{"formula": "AlPt6Ti", "sg": "P4/mmm", "xc": "DFT-HSE06", "B_0 [GPa]": 255}
{"formula": "C3Si2Zr", "sg": "Pmm2", "xc": "DFT-PBEsol", "enthalpy of formation [eV/atom]": -0.01}